Calculated properties

Task: estimate the r2SCAN+rVV10 result for initially bare Al(100), after adsorbing 25.1 O per nm² (1.27 nm² cell) (remark: a rebuilt layer, which a real surface needn't reach; this method missed its lab check on level shifts).
Answer: work function (WF) 3.33 eV and work function change upon surface modification -1.09 eV

Q: What does RPBE//r2SCAN+rVV10 give for a full inhibitor layer of butanethiol (bound by BuSH → C4H9S* + H*) on bare TiC(100) (1.21 nm² cell, 2.5 molecules per nm²) (remark: r2SCAN+rVV10 missed its lab check on layers' densities and losses)?
A: The average energy change of the reaction per molecule is 0.14 eV and the ΔE for re-adding the most weakly bound molecule to the layer is 0.57 eV.

Q: What does PBEsol + defect scattering theory give for the point defect Si_Al in CuAl in C2/m (the 4i Al position whose shortest interatomic distance is 2.43 Å, to Cu, lattice parameter β = 125°) (remark: not checked against measurements)?
A: The orientationally averaged specific residual resistivity (dilute limit) is 1.96 μΩ cm per at.%.

Q: What does optB88-vdW//r2SCAN+rVV10 give for the reaction C5H9O2* + H2O → tBuCOOH + OH* at a full inhibitor layer of pivalic acid (bound by tBuCOOH + OH* → C5H9O2* + H2O; 2.8 per nm²) on amorphous SiO2 with 4.1 OH per nm² (1.45 nm² cell) (remark: r2SCAN+rVV10 missed its lab check on layers' densities and losses; one patch of a glass that a learned potential made; the slab has a lower form)?
A: The ΔE_rxn (separated reactants → adsorbed products) is -0.33 eV, the ΔE, separated reactants → separated products is 0.49 eV and the desorption energy of the gaseous by-product is 0.82 eV.

Q: What does transition-state theory on rev-vdW-DF2//r2SCAN+rVV10 give for (cyclopentadienyl)tris(dimethylamido)hafnium adsorbed on a full inhibitor layer of benzotriazole (bound by benzotriazole → C6H4N3* + ½ H2; 4.7 per nm²), less one molecule per cell, on clean (111) surface of copper (in-plane cell area 1.48 nm², pressure of the gas 10 Pa) (remark: not checked against measurements; with estimated vibrations)?
A: The log10 θ_mol,eq (fractional, non-reactive) at 250 °C is -9.6.

Task: estimate the HSE06 on r2SCAN geometries result for an O atom (bonded to 2 In and 1 Zn; 3.00 Å from the defect) at interstitial H (charge -1; as H on metal; nearest metals Ga at 1.6 Å, Zn at 1.8 Å, Ga at 3.0 Å, Zn at 3.2 Å and Ga at 3.3 Å) in amorphous InGaZnO₄ with a low mass density of 5.24 g cm⁻³ (remark: such values missed their lab check; a learned potential made the glass; usually not the lowest form at this charge).
Answer: ¹⁷O quadrupolar coupling constant C_Q 6.07 MHz

Q: What does a collision-limit estimate on ωB97M(2)//PBE0-D3(BJ) give for the gas-phase reaction LaCl2(OEt) → LaCl2 + OEt (remark: not checked against measurements)?
A: The log10 of an upper bound on the high-pressure rate constant in s⁻¹ at 200 °C is -35.3, the log10 of an upper bound on the high-pressure rate constant in s⁻¹ at 300 °C is -25.8 and the log10 of an upper bound on the high-pressure rate constant in s⁻¹ at 400 °C is -19.1.

Task: estimate the LAK with a full core hole on r2SCAN geometries result for an O atom (of a hydroxyl; neighbours In at 2.19 Å (which has 5 O), In at 2.48 Å (6 O), In at 2.56 Å (6 O); H at 0.969 Å; 0.97 Å from the defect) at interstitial H (charge +1; as a hydroxyl; nearest metals Zn at 2.3 Å, Zn at 2.5 Å, In at 2.6 Å, Zn at 2.9 Å and In at 2.9 Å) in indium zinc oxide (amorphous, 1 In per 1 Zn) (remark: such values missed their lab check; a learned potential made the glass).
Answer: O K-edge XANES onset shift (same atom, with defect minus without) 2.01 eV and shift in the center of gravity of the O K-edge absorption relative to the same atom without the defect 1.16 eV

Task: estimate the DD-PBE0 on HSE06 geometries result for the point defect Oᵢ in beta-Ga₂O₃ in C2/m (charge +1, spin 1/2, about C1 symmetry, nucleus: Ga with 4 O at 1.83 to 1.88 Å, 2.84 Å from the atom with the most spin) (remark: the isotropic part lacks core polarization).
Answer: gallium-69 contact hyperfine constant -6.98 MHz and ⁶⁹Ga anisotropic hyperfine parameter b (A∥ = a + 2b) 0.28 MHz

Q: What does PBEsol ΔSCF on r2SCAN+rVV10 geometries give for a surface Mo atom (bonded to O and 10 Mo, and to 2 C of the adsorbate; 0.9 Å below the adsorbate-free surface's top heavy atom) beside intact adsorbed tricarbonyl(1,3-cyclohexadiene)ruthenium on O(2×1)/Mo(110) with threefold-hollow adsorption at θ_O = 0.5 (adsorption density 0.89 nm⁻²) (remark: its lab check passed, but had no case like this; at best metastable, as a reacted form is lower)?
A: The Fermi-referenced Mo 3d5/2 XPS binding energy calibrated to a single measured peak is 228.35 eV and the Mo 3d5/2 binding energy shift relative to the substrate peak is 0.45 eV.

Q: What does a collision-limit estimate on ωB97M(2)//PBE0-D3(BJ) give for the gas-phase reaction SiF3(iPr-amd) → SiF3 + iPr-amd (iPr-amd: N,N'-diisopropylacetamidinato) (remark: not checked against measurements)?
A: The log10 of an upper bound on the high-pressure rate constant in s⁻¹ at 200 °C is -31.0, the log10 of an upper bound on the high-pressure rate constant in s⁻¹ at 300 °C is -22.0 and the log10 of an upper bound on the high-pressure rate constant in s⁻¹ at 400 °C is -15.7.

Task: estimate the PW6B95-D3(BJ)//ωB97X-D3(BJ) result for the initial adduct of MoCl₅ with Si(NH₂)(OSiH₃)₃ in their gas-phase reaction to form Mo(NHSi(OSiH₃)₃)Cl₄ and HCl (doublet; second reactant: a molecular model of an amino group on oxide; surface modeled: silicon oxynitride) (remark: not checked against measurements).
Answer: H(298 K) − ΣH(free reactants, 298 K) -109.0 kJ/mol

Q: What does RPBE on rescaled r2SCAN geometries give for a self-supporting film (orientation (111), thickness 0.51 nm) of CoSi in P2₁3 (Co-terminated upper face with the next Si layer 0.71 Å below the cut, dissimilar lower face, 8 atomic layers, I ∥ [10-1] at 300 K) (remark: not checked against measurements; a lower magnetic state may have been missed; functionals differ widely on its moments)?
A: The ballistic Landauer conductance per width is 2.09 G₀/nm, the Sharvin conductance per unit cross section G_Sh/A is 0.314 ×10¹⁵ S/m², the ballistic conductance per unit area relative to bulk is 4.17, the CRTA conductivity divided by the bulk value at identical τ is 3.87 and the majority-spin ballistic conductance fraction G_maj/(G_maj + G_min) is 51 %.

Task: estimate the ωB97M-V with measured sublimation enthalpies and rev-vdW-DF2's formation energy of the solid result for the reaction Ru(C6H6)(chd)(g) + 6 AlH3(N(CH3)3)(g) → RuAl6(s) + 2 C6H6(g) + 6 N(CH3)3(g) + 10 H2(g) (chd: 1,3-cyclohexadiene) (remark: this method missed its lab check).
Answer: ΔH_298K for the reaction -2.57 eV

Task: estimate the rev-vdW-DF2 result for solid Ga(C14H28NSi3)(Et)2 (C14H28NSi3 has SMILES C[Si](C)(C)[C-]([Si](C)(C)C)[Si](C)(C)c1ccccn1) (molecular crystal, sp. gr. P-1, Z(primitive) = 2, assumed isotypic with the Al analogue).
Answer: average gallium–nitrogen bond length 2.099 Å, average gallium–carbon bond length 2.034 Å, shortest intermolecular C···H distance 2.69 Å, nearest H–H distance between neighbouring molecules 2.20 Å and nearest C–C distance between neighbouring molecules 3.60 Å

Task: estimate the r2SCAN with a full core hole result for an O atom (neighbours Ga at 1.85 Å (which has 4 O), Ga at 1.88 Å (4 O), In at 2.12 Å (5 O); 3.12 Å from the defect) at an O vacancy (charge +2; the missing O was bonded to 1 In and 2 Ga; nearest metals Ga at 2.2 Å, In at 2.6 Å, Ga at 3.0 Å, Zn at 3.4 Å and In at 3.5 Å) in amorphous In-Ga-Zn-O (In:Ga:Zn = 1:3:2) (remark: such values missed their lab check; a learned potential made the glass; includes a lasting rearrangement of the glass).
Answer: O K-edge XANES onset shift (same atom, with defect minus without) 0.29 eV and shift in the center of gravity of the O K-edge absorption relative to the same atom without the defect 0.10 eV